First-principles data

hcp aluminum by DFT (PBEsol) → elastic constant C13 55.83 GPa, elastic constant C33 122.8 GPa, elastic constant C44 14.33 GPa, Poisson's ratio (Hill average) 0.368, longitudinal speed of sound in a polycrystal 6.323 km/s, transverse speed of sound in a polycrystal 2.888 km/s; vs experiment: Al (Fm-3m): Poisson's ratio 0.35 (293 K), longitudinal speed of sound 6374 m/s (293 K); Al (phase not stated): transverse speed of sound 3.04 km/s (rolled, isotropic)
Sc$_2$YLaO$_6$ [P$\bar{3}$m1, trigonal], +1.5% biaxial strain in the (0001) plane by DFT (PBE) → calculated band gap 3.31 eV
SnCdO$_2$ [P4/nmm, tetragonal], at 1.5 GPa by DFT (r2SCAN) → density of states within about 0.2 eV of the Fermi level 0.169 states/eV per atom
TiTa$_2$Sn$_2$Se$_{10}$ [P3m1, trigonal] by vdW-DF-cx → calculated band gap 0.00 eV